Computed values

According to vdW-DF2, the P_Al⁰ defect (next to 2 As and 2 P) in orthorhombic Al4PAs2Sb (Amm2) (32-atom cell, from the pure elements) (remark: doubtful: it includes the strain energy of another functional's geometry) has a ΔE_f of 3.21 eV.
At the r²SCAN level, the Nb_Ba⁰ defect (site 1 of 2) in rhombohedral Ba2BiNbO6 (R3) (30-atom cell, from the pure elements) (remark: doubtful: the cells may differ in a second way, such as a distortion that only some of them made, so their differences needn't come from the stated change) shows a ΔE_f of 1.96 eV.
According to HSE, a neutral Hf vacancy in HfZrSbAs (P-6m2) (32-atom cell, from the pure elements) (remark: doubtful: it includes the strain energy of another functional's geometry) has a ΔE_f of 2.46 eV.
At the GGA-PBEsol level, the V_Sc⁰ defect in tetragonal ScHfPt6 (P4/mmm) (32-atom cell, from the pure elements) shows a ΔE_f of 5.30 eV.
According to BLYP, the V_La⁰ defect in tetragonal La2Zn4GaAl3 (P-4m2) (30-atom cell, from the pure elements) (remark: doubtful: it includes the strain energy of another functional's geometry) has a ΔE_f of 3.31 eV.
At the PET-MAD-S 1.6 (machine-learned potential) level, the As_Al⁰ defect (next to 1 As and 3 Sb) in monoclinic In4Al4As3Sb5 (Cm) (32-atom cell, from the pure elements) shows a ΔE_f of 1.74 eV.
At the HSE level, the V_In⁰ defect (site 6 of 7) in triclinic In7P2As2Sb3 (P1) (28-atom cell, from the pure elements) (remark: doubtful: it includes the strain energy of another functional's geometry) shows a ΔE_f of 3.48 eV.
At the WC level, the V_Pd⁰ defect (4-fold site) in tetragonal La2Pd3TiGe4 (P-4m2) (30-atom cell, from the pure elements) (remark: doubtful: it includes the strain energy of another functional's geometry) shows a ΔE_f of 2.81 eV.
According to HSE, the V_Al⁰ defect (next to 2 Ag, 4 Al and 6 Ti) in monoclinic Ti3AgAl4 (P2/m) (32-atom cell, from the pure elements) (remark: doubtful: it includes the strain energy of another functional's geometry) has a ΔE_f of 2.63 eV.
According to GAM, a neutral Ni vacancy in TaRuNi4 (F-43m) (24-atom cell, from the pure elements) (remark: doubtful: it includes the strain energy of another functional's geometry) has a ΔE_f of 2.25 eV.
At the mBEEF level, a neutral Zr-on-Pt antisite in Zr2PtGa3 (P63/mmc) (36-atom cell, from the pure elements) (remark: doubtful: it includes the strain energy of another functional's geometry) shows a ΔE_f of 2.45 eV.
At the HSE level, the Ge_Be⁰ defect in trigonal BeAcGeH (P3m1) (36-atom cell, from the pure elements) (remark: doubtful: it includes the strain energy of another functional's geometry) shows a ΔE_f of 0.99 eV.
At the vdW-DF2 level, the Ga_Sc⁰ defect in monoclinic Sc2In3GaN6 (C2/m) (36-atom cell, from the pure elements) (remark: doubtful: it includes the strain energy of another functional's geometry) shows a ΔE_f of 4.31 eV.
At the r²SCAN level, a neutral Co interstitial in CoHfF6 (Fm-3m) (32-atom cell, from the pure elements) shows a ΔE_f of 3.56 eV.
According to HSE, the V_Pd⁰ defect (site 2 of 2) in orthorhombic PtPd4Cu3 (Pmma) (32-atom cell, from the pure elements) (remark: doubtful: it includes the strain energy of another functional's geometry) has a ΔE_f of 1.49 eV.
At the LAK level, a neutral Al-on-Ru antisite in RuCuAl3 (I4mm) (25-atom cell, from the pure elements) (remark: doubtful: it includes the strain energy of another functional's geometry) shows a ΔE_f of 2.91 eV.